First-principles data

Sn3PO4F3 (space group R3), +1.6% strain applied along the [1-100] axis
functional: GGA-PBE
remark: doubtful
average electron effective mass: 0.83 m_0

YHf2Zr (space group Pmm2), +3.6% strain applied along the [001] axis
functional: GGA-PBEsol
first-shell Hf bond distance (max.): 3.523 angstrom
average lateral strain: -0.814 %

Zr2InC MAX phase (space group P63/mmc)
functional: GGA-PBE
atomic volume: 18.5 A^3/atom

ZrGeSi4N8 (space group R3m), +2% biaxial strain parallel to (11-20)
functional: GGA-PBE
calculated minimum direct energy gap: 1.181 eV

Ti3VO8 (space group C2/m), strained +5.4% in shear between [010] and [100]
functional: GGA-PBE
maximum site-projected spin moment: 0.875 Bohr magnetons
strain energy: 10.23 meV atom⁻¹
tangential stress: 5.888 GPa

Ca2ZrVO6 (space group P-1)
functional: r²SCAN
net magnetization: 0.00 Bohr magnetons per atom

GaAl2As3 (space group Imm2)
functional: r²SCAN
harmonic mean of the directional hole effective masses: 0.222 m_0

YAlO3 (space group Imma)
functional: r²SCAN
remark: without LO-TO splitting
highest optical phonon frequency at Γ: 777 1/cm

ordered Sn0.5Ge0.25Si0.25 (space group R3m)
functional: MACE-MPA-0 (machine-learned potential)
atomic volume: 28.3 A^3/atom

Ga2NP (space group Cm)
functional: PET-MAD-S 1.6 (machine-learned potential)
ΔH_f: -0.41 eV per atom

GaB3N2As2 (space group Pmm2), at a pressure of 2 GPa
functional: rVV10
a-axis length: 3.174 angstrom
b lattice parameter: 6.368 angstrom
unit-cell parameter c: 5.516 angstrom
mass density: 4.171 g/cm³
avg. NN distance r_NN: 1.639 angstrom
minimum first-shell coordination distance d_min of As: 1.891 angstrom

SrHfSe3 (space group Pm-3m)
functional: HSE
calculated minimum direct energy gap: 1.470 eV

Sb2Te3, sheet
functional: PBE0@PBE
electron affinity (EA): 3.59 eV

Ta2WN3 (space group P-62m)
functional: PET-OMAD-S (machine-learned potential)
C44: 189.2 GPa

CSiO4 (space group P21)
functional: GGA-PBEsol
lowest q = 0 optical phonon frequency ν_opt (minus sign if imaginary): 128.1 1/cm

WVS4 (space group R3m), on the lattice of WMoS4
functional: GGA-PBE
calculated energy gap: 0.00 eV

cuprite-structure Ag2O
functional: HSE03
calculated energy gap: 1.07 eV
measured: band gap = 1.46 eV

CdSnO2 (space group Cmc21)
functional: LDA
remark: doubtful: it relaxed to a cell whose proportions differ from the given one's by over 8%
calculated minimum direct energy gap: 1.243 eV

FeS2 (space group Pnnm), with the lattice vectors of FeSe2
functional: GGA-PBEsol
remark: doubtful: the gap is so narrow that the bands may be inverted
harmonic mean of the directional hole effective masses: 1.855 m_0

ordered Si0.25Ge0.75 (space group P-4m2)
functional: PBEsol+SOC
ΔH_f: 0.02 eV per atom

Cs (space group Im-3m), +3% biaxial strain in the (111) plane, other dimensions held
functional: GGA-PBEsol
calculated energy gap: 0.00 eV
measured: unstrained Cs (bcc, Im-3m): band gap = 0 eV (a metal, no gap)

Ni4AlAs3 (space group P-3m1), P-3m1 ordered phase, 25% dissimilar pairs
functional: GGA-PBEsol
N(E) within ~0.4 eV of E_F: 0.519 states/eV per atom
energy difference ΔE with respect to the P-6m2 ordered configuration: 0.107 meV atom⁻¹

TiGe (space group P63/mmc), initial structure: P63/mmc
functional: LDA
atomic volume: 20.2 A^3/atom

Mg3SbBi (space group P3m1)
functional: GGA-PBEsol
remark: without LO-TO splitting
highest optical phonon frequency at Γ: 240 1/cm